{"formula": "rutile-phase TiO2", "case": "(111) epi layer, fully strained to IrO2, sp. gr. Cm, ideal rutile cell setting, a ≤ b", "xc": "GGA-PBEsol", "remark": "not checked against measurements; functionals disagree on whether it's polar; the cell is polar, so this may be a frozen ferroelectric's response; its symmetry isn't settled; undoped rutile TiO2 comes out much too soft", "ionic polarization from formal charges [μC/cm²]": 1.5}
{"formula": "NH3* on Rh(111) with C5H5 preadsorbed at 1.9 nm⁻²", "case": "supercell area of 1.57 nm²", "xc": "rev-vdW-DF2", "remark": "this method missed its lab check on clean surfaces", "adsorption energy (negative if bound) [eV]": -0.89}